MgPt<sub>3</sub>In<sub>5</sub> (C2/c)
functional: r2SCAN meta-GGA
average Bader volume per Mg atom: 6.6 Å3
average Bader volume per Pt atom: 28.5 Å3
average Bader volume per In atom: 20.5 Å3